* NbRh$_2$Ta [P4/mmm]: r2SCAN V/N 16 Å³/atom
* WAlGe [P3212]: r2SCAN V/N 15 Å³/atom